Ca2InIrO6 (P21/c, #14) by PBEsol+U → high-frequency dielectric constant 8.27, ionic dielectric constant 12.6, RI 2.88, double refraction 0.275, electronic zero-frequency reflectivity R(0) 0.234, high-frequency polarizability α_∞ 20.5 Å³ per formula unit
LaLuO3 (R-3c) by r²SCAN (remark: has imaginary modes) → high-frequency dielectric constant 4.38, RI 2.09, double refraction 0.125, electronic zero-frequency reflectivity R(0) 0.125, high-frequency polarizability α_∞ 9.32 Å³ per formula unit, highest LO frequency of the IR-active modes 613 cm⁻¹
K2AuAsS4 (P21/m, #11) by HSE → high-frequency dielectric constant 4.34, RI 2.08, double refraction 0.214, electronic zero-frequency reflectivity R(0) 0.123, high-frequency polarizability α_∞ 26.3 Å³ per formula unit
HgBeTe2 (Cm) by r²SCAN → powder SHG coefficient 82.1 pm/V, largest nonlinear optical coefficient d with fundamental and second harmonic polarised in the same direction 130 pm/V, Miller's rule coefficient Δ 0.132 pm/V
Zr3Ni3Sb4 (I-43d, #220) by r2SCAN+SOC (remark: The undoped crystal's own electrons and holes change the coefficient by 10 μV/K or more up to 10¹⁹ per cm³ at 600 K and up to 10²⁰ at 900 K, and the second set's often at heavier doping and lower temperature too. Those values, of which some even have their sign reversed, hang on the gap, and on giving electrons and holes the same relaxation time. HSE06 gives these bands a gap of 0.55 eV) → intrinsic S at room temperature (DOS scattering model) -820 uV/K, intrinsic S at T = 600 K (DOS scattering model) -419 uV/K, intrinsic S at T = 900 K (DOS scattering model) -280 uV/K
MgAl10O16 (R3m, #160) by r²SCAN → electron Fröhlich coupling constant 1.65, polaron binding energy E_pol (electron) 169 meV, polaron mass for electrons 0.56 m_0, Fröhlich α (holes) 6.01, effective LO phonon energy ħω_LO 100 meV
Hf5Te4 (I4/m, #87), 600 K by r²SCAN (remark: metallic, and in good metals electrons carry most of the heat; by PBEsol, their part is 12 W/(m K) at 300 K; the lattice part leaves out scattering by electrons, so may be too high) → lattice contribution to the thermal conductivity parallel to a 1.5 W m-1 K-1, κ_L,b 1.5 W m-1 K-1, κ_lat (c axis) 2.3 W m-1 K-1
rutile magnesium fluoride, hole-type charge carriers by r2SCAN+SOC → thermopower at room temperature for a doping level of 1e+18 cm⁻³ 639 uV/K, thermopower at room temperature for a doping level of 1e+19 cm⁻³ 441 uV/K, thermopower at room temperature for a doping level of 1e+20 cm⁻³ 248 uV/K, thermopower at room temperature for a doping level of 1e+21 cm⁻³ 91 uV/K
TlAlO2 (Fd-3m, #227) by r²SCAN (remark: has imaginary modes) → frequency of the most unstable phonon mode -169 cm⁻¹, largest phonon frequency in the Brillouin zone 991 cm⁻¹, frequency of the uppermost LO branch as q → 0 984 cm⁻¹
BeGeSb2 (I-42d), holes by HSE06+SOC → thermopower at 600 K for a doping level of 1e+18 cm⁻³ 287 uV/K, thermopower at 600 K for a doping level of 1e+19 cm⁻³ 286 uV/K, thermopower at 600 K for a doping level of 1e+20 cm⁻³ 126 uV/K
Sr3Al3Ge2SbO14 (P321, #150) by r²SCAN → static dielectric constant κ 10
FePtGaO6 (P-31c, #163) by HSE → high-frequency dielectric constant 39.0, RI 6.25, double refraction 2.401, electronic zero-frequency reflectivity R(0) 0.524, high-frequency polarizability α_∞ 20.7 Å³ per formula unit